Computed values

## Ga2GeSiSe2 (R-3m)
r2SCAN+rVV10 results
calculated band gap: 0.85 eV

## PbTi7Sn8F48 (Fm-3m)
r²SCAN results
calculated band gap: 1.19 eV